Calculated properties

When the (100) surface plane of YNi2P2 (space group I4/mmm) (3.8 Å thick film) is calculated with GGA-PBEsol, the mean NN distance is 2.298 Å, the height difference between the highest and lowest nuclei in the film is 2.167 Å and the minimum nearest-neighbour distance is 2.192 Å.
We ran LDA on a neutral Ir vacancy defect (VIr) in RuIrCo (space group P3m1) (supercell size: 27 atoms) (remark: doubtful) and found that its M_tot per cell is 8.072 μB.